Q: What does HSE06 give for an Ir atom occupying a Zn lattice site (Ir_Zn) in B4 ZnO (charge 0, spin 3/2, about C3v symmetry, nucleus: Zn with 4 O at 1.97 Å, 3.31 Å from the atom with the most spin, mean of 3 alike) (remark: the isotropic part lacks core polarization)?
A: The principal ⁶⁷Zn hyperfine value (smallest in size) is -0.32 MHz, the principal ⁶⁷Zn hyperfine value (middle in size) is -0.50 MHz and the principal ⁶⁷Zn hyperfine value (largest in size) is -0.83 MHz.